According to r2SCAN, the (21-31) face of silver niobium oxide (AgNbO3) [R3c] has a γ_surf of 0.97 J/m².
According to HSE06, Ca6CBi2 [P4/mmm] has a calculated minimum direct energy gap of 0.57 eV.
According to r2SCAN, with independent particles, scandium cobalt silicide (ScCoSi3) [Cmmm] has a k_film(365 nm) of 2.48 and a n (film, λ = 365 nm) of 3.08.
At the HSE06 level, CsSrAsO3 [P2_13] (temperature: 300) shows a HSE06 κph(300 K) along the crystallographic c axis from the Peierls–Boltzmann equation of 0.62 W/(m·K).
According to r2SCAN, AgHgAl2SbTe3 [Pmm2] has a density of 5.72 g cm⁻³, an energy above the convex hull of competing phases of 42 meV per atom and a cohesive energy of 2.80 eV atom⁻¹.
According to r2SCAN, MgIrIn [P42/mmc] has an average volume per atom of 20.4 Å3/atom.
At the r2SCAN level, HfNb2Cu [P42/mmc] shows a formation energy of 0.07 eV atom⁻¹.
At the Boltzmann equation in the hybrid HSE06 level, potassium copper oxide (K5Cu3O4) [P-1] (temperature: 300) shows a HSE06-BTE ⟨κl⟩ at 300 K of 0.76 W/(m·K), a lattice thermal conductivity along the least conductive direction at 300 K (BTE, HSE06) of 0.55 W/(m·K), a ratio of κL along the most conductive direction to that along the least conductive at 300 K (Boltzmann transport, HSE06) of 1.80, a mean frequency-normalised phonon linewidth at 300 K from HSE06 Boltzmann transport of 6.17 % and an off-diagonal fraction κOD/κL at 300 K from phonon Boltzmann transport at the HSE06 level of 40.66 %.
According to r2SCAN, TaW2GeSi5 [C2] has an average volume per atom of 13.9 Å3/atom.
According to r2SCAN, cobalt indium tin sulfide (Co3InSnS2) [R-3m] has a density of 7.31 g cm⁻³, an energy above the convex hull of competing phases of 38 meV per atom and a cohesive energy of 3.98 eV atom⁻¹.
According to r2SCAN, ordered Sr4BeGe0.5Si2.5B2O14 [P-4] has a formation energy of -3.04 eV atom⁻¹.
According to r2SCAN+rVV10, Y5GeTe4 (110) [I4/m] has a γ_surf of 0.76 J/m².
According to r2SCAN, LaAlS3 [Pnma] has a magnetization M of 0.00 μ_B/atom.
At the r2SCAN level, molybdenum oxide (MoO3) [Pc] shows a magnetization M of 0.00 μ_B/atom.
At the r2SCAN, for the best-conducting or the mean polarisation level, Hf11C8Cl6 [P3m1] (remark: above a zero of ε1 at 1.93 eV that is too damped to count) shows a lowest plasmon energy (best-conducting or mean polarization) of 21.54 eV.
According to r2SCAN, cobalt molybdenum nitride (CoMoN2) [P6_3/mmc] has a B0 of 277 GPa.